Simulation summary

[HSE06] Cs2ZnF4 [I4/mmm]: calculated band gap = 6.94 eV
[HSE06] h-magnesium oxide [P63/mmc, #194]: calculated band gap = 5.05 eV; vs lab value: MgO (Fm-3m): band gap = 7.83 eV
[r²SCAN] monoclinic CsP2S7V [C2, #5]: elastic constant (C46) = -0.7 GPa
[r²SCAN] Pt2MnAl [I4/mmm]: states at the Fermi level per eV per atom of its element (Pt 5d) = 0.17, states at the Fermi level per eV per atom of its element (Mn 3d) = 0.20, states at the Fermi level per eV per atom of its element (Al 3p) = 0.25